{"compound": "α-Al2O3", "space_group": "R-3c", "system": "N on O's site next to a vacancy of O, net spin 0 μB at charge +1 and 1 μB at charge 0", "method": "r²SCAN + one-dimensional multiphonon theory with HSE06 coupling", "remark": "from an extrapolated curve; other routes probably dominate; such values missed their lab check badly, and real capture can be far faster", "σn(T = 300 K) for direct multiphonon capture of an electron at a defect of charge +1 [cm²]": 1.3e-20}
{"compound": "w-aluminum nitride", "system": "defect pair of C on the N site and an Al vacancy, net spin moment: 0 μB for charge 0, 1 μB for charge -1, metastable defect configuration for charge -1", "method": "HSE06 + one-dimensional multiphonon theory", "remark": "it has rearranged away from the named sites; one charge is never the lowest (negative U); the same atoms are lower as another defect; depends on where the coupling is taken; such values missed their lab check badly, and real capture can be far faster", "σn(T = 300 K) for direct multiphonon capture of an electron at a defect of charge 0 [cm²]": 4.3e-16, "σn(T = 150 K) for direct multiphonon capture of an electron at a defect of charge 0 [cm²]": 5.3e-16, "σn(T = 450 K) for direct multiphonon capture of an electron at a defect of charge 0 [cm²]": 4.4e-16, "electron capture coefficient Cn at 300 K by direct multiphonon capture, initial charge state 0 [cm³/s]": 9.1e-09, "local Arrhenius activation energy of the electron-capture cross-section σn at about 300 K, trap charge 0 before capture [eV]": 0.00}